Computed values

PBEsol ΔSCF on r2SCAN+rVV10 geometries predicts that an N atom (bonded to 2 C and Hf; one of 2 alike) of intact adsorbed Hf(NMe2)4 on p(2×1)-O/Mo(110) (0.5 ML, threefold hollow) (coverage 0.89 per nm²) (remark: its lab check passed, but had no case like this; partly dissociated, with a bond stretched by over 18%; at best metastable, as a reacted form is lower; the hole is probably overscreened in this small cell) has a core-level N 1s binding energy (from the Fermi level, calibrated to one measured line) of 398.13 eV.
HSE06 ΔSCF on r2SCAN+rVV10 geometries predicts that an N atom (in C4H11N2, which has no bond to the surface; bonded to H and 2 C; donating an H bond to O; N-C 1.32 to 1.45 Å) of reacted N,N'-dimethylacetamidine (turned into C4H11N2 (with H from the slab, with no bond to the surface)) on (101) surface of α-cristobalite SiO2 with a single-silanol density of 4.9 nm⁻² (coverage 0.61 per nm²) (remark: its lab check passed, but had no case like this; other products may be lower) has a core-level N 1s binding energy (from the vacuum level of the adsorbate-free surface, calibrated to one measured line) of 406.38 eV.